PBEsol on r²SCAN geometries run on Pd2Si (palladium silicide) in P-62m, no. 189, molybdenum hopping between interstitial positions (remark: not checked against measurements; a lower, disordered structure isn't counted; the whole cell distorts, so it may depend on the cell's size) finished: migration barrier within the (001) plane = 2.01 eV, highest saddle-point energy along the Mo diffusion path relative to bulk Mo = 4.47 eV
r²SCAN+rVV10 run on polar orthorhombic (Pca21) HfO2 with Sc on 6.25% of the cation sites and compensating vacancies on 1.56% of the O sites, (111) film at -1% biaxial strain, one quasi-random Hf30Sc2O63 cell, uniform polarization reversal with oxygen crossing the cation planes, through Pbcm (remark: this method missed its lab check; real films switch at far lower fields) finished: intrinsic coercive field for forward switching, from the steepest slope of the energy path = 18.0 MV/cm, theoretical intrinsic coercivity from the steepest slope of the polarization-reversal path, backward = 17.6 MV/cm
r²SCAN+rVV10 run on bare TiN(100), surface Ti atom (bonded to 5 N, and to O of the adsorbate; 0.2 Å above the adsorbate-free surface's top heavy atom) beside the adsorbed product of the step H2O → OH* + H* (H2O dissociates at a bond to H), coverage 0.86 per nm² (remark: the product may have lower forms) finished: minimum Ti–N bond length = 2.13 Å, longest Ti–N bond length = 2.35 Å, surface–adsorbate Ti–O bond length = 1.83 Å
r²SCAN on HSE06 geometries run on wurtzite aluminum nitride in P6_3mc, no. 186, magnesium–oxygen defect pair (Mg(Al)–O(N)), charge +1, spin 1/2, about Cs symmetry, nucleus: N with 4 Al at 1.88 to 1.90 Å, 2.92 Å from the atom with the most spin finished: ¹⁴N NQCC = 0.36 MHz, atomic spin population (Voronoi partitioning) = 0.058 electrons
r²SCAN+rVV10 run on LaF3(0001) surface, ligand transfer F* + BF2Cl → Cl* + BF3, which hands Cl to a top La atom (originally bonded to 9 F), 1.33 nm² cell finished: Bader charge of the reacting La atom at the transition state = 2.38 e, Bader charge of the reacting F atom at the transition state = -0.86 e, Bader charge of the reacting B atom at the transition state = 2.47 e, Bader charge of the reacting Cl atom at the transition state = -0.71 e
r²SCAN+rVV10//rev-vdW-DF2 run on AlCl adsorbed on the Al/Cu-terminated (101) surface of θ-CuAl2 (remark: the same calculation in rev-vdW-DF2 missed its lab check) finished: chemisorption or physisorption energy (negative if bound) = -2.39 eV, formation energy relative to Al(s), HCl(g) and H2(g) = -1.62 eV
RPBE//rev-vdW-DF2 run on dissociation of Si(CH3)3(OC(CH3)(CHC(CH3)(O)))* into Si(CH3)2(OC(CH3)(CHC(CH3)(O)))* and CH3* on Cu(111) (remark: the reactant is unbound in this method, so this means little) finished: activation energy from the adsorbed reactant = 2.37 eV
PBEsol on rescaled r²SCAN geometries run on AlCu3 in Pmmn, no. 59, suspended 0.47 nm diameter [100]-oriented nanowire, with the a axis shorter than b, 6 atoms per repeat, as Al2Cu4 finished: density of states at the Fermi level = 0.535 states/(eV atom)
GGA-PBEsol run on bare ruthenium (0001) substrate, band of the C-C stretch of CH3 bonded to C (the 3rd highest in wavenumber of 4 such; one mode per cell) at the reacting site after the step SiH3(NiPr2) → SiH3* + NiPr2*, 1.0 nm² cell (remark: not checked against measurements; the product may have lower forms) finished: integrated IR absorption intensity per cell, polarised along the surface normal = 0.0 km/mol
r²SCAN+rVV10//rev-vdW-DF2 run on cyclo[CH(SiI3)CHCHCHCH] adsorbed on Si-terminated Mo5Si3(110) (remark: the same calculation in rev-vdW-DF2 missed its lab check; some starts fell apart, so it may be short-lived) finished: chemisorption or physisorption energy (negative if bound) = -2.02 eV, E_f (vs. HI(g), SiH4(g), CH4(g), H2(g)) = 2.47 eV
HSE06 on r²SCAN geometries run on gallium zinc oxide (amorphous, 2 Ga per 1 Zn), O atom (bonded to 1 Ga and 2 Zn; 3.78 Å from the defect) at interstitial H (charge -1; as a hydroxyl; nearest metals Ga at 2.4 Å, Zn at 2.4 Å, Zn at 2.5 Å, Ga at 3.0 Å and Ga at 3.4 Å) (remark: such values missed their lab check; a learned potential made the glass; metals trap two of the electrons; includes a lasting rearrangement of the glass) finished: C_Q (e²qQ/h) of ¹⁷O = 4.65 MHz
r²SCAN on HSE06 geometries run on α-aluminum oxide in R-3c, no. 167, germanium–germanium defect pair (Ge(Al)–Ge(Al)), charge -1, spin 1/2, about C1 symmetry, nucleus: O with 3 Al at 1.85 to 1.98 Å and 1 Ge at 2.14 Å, 2.14 Å from the atom with the most spin (remark: this charge is never the stable one) finished: C_Q(¹⁷O) = 2.20 MHz, atomic spin population (Voronoi partitioning) = 0.049 electrons
rev-vdW-DF2 run on Si(111)–OH at 100% coverage of the Si atop sites, band of the O-H stretch of OH bonded to Si (3 modes per cell) at the reacting site after the step O-H* + HfCl4 → O-HfCl3* + HCl, 1.2 nm² cell (remark: not checked against measurements; an idealized termination; the product may have lower forms) finished: integrated IR absorption intensity per cell, polarised along the surface normal = 42 km/mol
HSE run on ordered Mg0.75Cd0.25Te in P-43m, no. 215, zirconium at the cadmium position (Zr(Cd)), an ordered alloy finished: E_ZPL (electron capture, initial charge +2) = 1.76 eV, lattice relaxation energy for electron capture by the +2 charge state = 0.30 eV, mean energy of the phonons coupled to electron capture by a center of charge +2 = 25 meV, Huang–Rhys factor S (lower bound, electron capture, q = +2) = 12.1, classical activation energy for non-radiative electron capture by a centre of charge +2 = 1.75 eV, PL band maximum ħω_max for radiative capture of a CBM electron in charge state +2 = 1.46 eV
r²SCAN run on polar orthorhombic Hf0.5Zr0.5O2 (space group 29) with cation-site Tm at 6.25% and compensating O vacancies on 1.56% of the O sublattice, stress-free, one quasi-random Hf15Zr15Tm2O63 cell (remark: not checked against measurements) finished: Hill average of the bulk modulus, K_H = 209 GPa, G_VRH = 103 GPa
r²SCAN+rVV10 run on a-InGaZnO4 terminated by OH at an areal density of 6.9 nm⁻², band of the Ga-O stretch of O bonded to Ga and Si (one mode per cell) at the reacting site after the step O-SiH3* + H2O → O-SiH2(OH)* + H2 (earlier: SiH3(NiPr2) binds at O-H and loses NiPr2 as HNiPr2), 1.2 nm² cell (remark: such values missed their lab check in r2SCAN+rVV10; one small patch, and a learned potential made the glass; the product may have lower forms) finished: ω_harm = 532 cm-1, harmonic frequency ω of the deuterated analog (D for H) = 481 cm-1